## SrCaS₄ [C2/m, monoclinic]
r2SCAN results
formation enthalpy: -1.52 eV atom⁻¹

## Zr₂BP [Cmcm, orthorhombic]
MS1 results
formation enthalpy: -0.92 eV atom⁻¹

## MnFe₃Co₂ [Pm, monoclinic]
PBEsol results
formation enthalpy: 0.07 eV atom⁻¹

## NaAgPbSe₂ [P2/c, monoclinic]
r2SCAN results
formation enthalpy: -0.64 eV atom⁻¹

## SrCu₂GeS₄ [P3₂21, trigonal]
MS2 results
remark: doubtful: it includes the strain energy of another functional's geometry
formation enthalpy: -0.83 eV atom⁻¹

## SnZrS₂Se₂ [C2/m, monoclinic]
r2SCAN+rVV10 results
remark: doubtful: it includes the strain energy of another functional's geometry
formation enthalpy: -1.03 eV atom⁻¹

## Cs3In3P2 [R-3m]
r2SCAN results
formation enthalpy: -0.15 eV atom⁻¹

## Ca₄ZnCu₅In₂ [Amm2, orthorhombic]
PBEsol results
formation enthalpy: -0.21 eV atom⁻¹

## RhCo₆Pt [P6̄m2, hexagonal]
r2SCAN+rVV10 results
formation enthalpy: -0.07 eV atom⁻¹

## Ga₅P₂AsSb₂ [R3m, rhombohedral]
r2SCAN results
formation enthalpy: -0.32 eV atom⁻¹

## Hg₄ZnSeTe₄ [R3m, rhombohedral]
PET-OMat-S (machine-learned potential) results
formation enthalpy: -0.21 eV atom⁻¹

## Fe₅Ni₆Al [Immm, orthorhombic]
BLYP results
remark: doubtful: it includes the strain energy of another functional's geometry
formation enthalpy: -0.10 eV atom⁻¹

## In₆P₄SbAs [C222, orthorhombic]
PBEsol+D3(BJ) results
remark: doubtful: it includes the strain energy of another functional's geometry
formation enthalpy: -0.10 eV atom⁻¹

## U3As4 [I-43d]
PBEsol results
formation enthalpy: -0.67 eV atom⁻¹
lab value: formation enthalpy = -720 kJ/mol, or -1.07 eV/atom (298.15 K)

## V3Co2 [C2/c]
HSE06 results
formation enthalpy: 0.26 eV atom⁻¹

## TiSeO₅ [C2/c, monoclinic]
PBEsol results
formation enthalpy: -1.66 eV atom⁻¹